| compound | case | method | remark | result |
|---|---|---|---|---|
| atomic H on the (111) facet of NiSi terminated by both Ni and Si, precovered with 1.7 CH2CHCH2 per square nanometre | lateral cell area: 1.16 nm² | rev-vdW-DF2 | this method missed its lab check on clean surfaces | formation energy (against H2(g)) -0.60 eV; change in adsorption energy from the clean surface (positive if weaker) 0.01 eV |
| romarchite (SnO) | pair made of an O monovacancy and a N-for-O substitution, charge -1, atom: Sn with 1 N at 2.15 Å and 2 O at 2.27 to 2.32 Å, 2.2 Å from the defect | HSE06 ΔSCF on r2SCAN geometries | such values missed their lab check, which had only other elements | core-level Sn 3d binding-energy shift (relative to the perfect crystal) -0.83 eV |